{"compound": "(11-20) Ba2PdAu6Si surface", "space_group": "R-3m, #166", "system": "t_film = 9.9 Å", "method": "BEEF-vdW", "density of states within about 0.2 eV of the Fermi energy [states/eV per atom]": 0.270}
{"compound": "Sc5PSe4", "space_group": "I4/m", "system": "(100) surface, 17.0 Å film", "method": "hybrid DFT (HSE06)", "density of states within about 0.2 eV of the Fermi energy [states/eV per atom]": 0.465}
{"compound": "Ti3W2Zn", "space_group": "P4/mmm", "system": "(110) surface, 9.0 Å film", "method": "WC", "density of states within about 0.2 eV of the Fermi energy [states/eV per atom]": 1.322}
{"compound": "(100) Cr2As surface", "space_group": "P4/nmm, #129", "system": "t_film = 5.2 Å", "method": "DFT (r2SCAN)", "density of states within about 0.2 eV of the Fermi energy [states/eV per atom]": 0.547, "spin polarization ratio near the Fermi energy [%]": 52.96, "maximum spin magnetic moment on a single atom [μ_B]": 3.881}
{"compound": "(111) Zr6In2N surface", "space_group": "Fm-3m, #225", "system": "t_film = 10.3 Å", "method": "hybrid DFT (HSE06)", "density of states within about 0.2 eV of the Fermi energy [states/eV per atom]": 1.000}
{"compound": "(0001) PtCu3 surface", "space_group": "P6_3/mmc, #194", "system": "t_film = 10.6 Å", "method": "hybrid DFT (HSE06)", "remark": "doubtful", "density of states within about 0.2 eV of the Fermi energy [states/eV per atom]": 0.332}
{"compound": "(11-20) BaRhCu2 surface", "space_group": "R-3m, #166", "system": "t_film = 4.3 Å", "method": "hybrid DFT (HSE06)", "density of states within about 0.2 eV of the Fermi energy [states/eV per atom]": 0.444}
{"compound": "Sc4RuCo", "space_group": "I422, #97", "method": "r²SCAN+rVV10", "density of states within about 0.2 eV of the Fermi energy [states/eV per atom]": 0.916}
{"compound": "CaGe2As2", "space_group": "R-3m, #166", "method": "r²SCAN+rVV10", "density of states within about 0.2 eV of the Fermi energy [states/eV per atom]": 0.045}
{"compound": "(100) WRh surface", "space_group": "Pmma, #51", "system": "t_film = 6.6 Å", "method": "DFT (r2SCAN)", "density of states within about 0.2 eV of the Fermi energy [states/eV per atom]": 0.941}
{"compound": "Ru2AuAl3", "space_group": "P4/mmm", "system": "(110) surface, 4.3 Å film", "method": "hybrid DFT (HSE06)", "density of states within about 0.2 eV of the Fermi energy [states/eV per atom]": 0.447}
{"compound": "(10-11) HfCo2P2 surface", "space_group": "P-3m1, #164", "system": "t_film = 13.9 Å", "method": "hybrid DFT (HSE06)", "density of states within about 0.2 eV of the Fermi energy [states/eV per atom]": 0.456}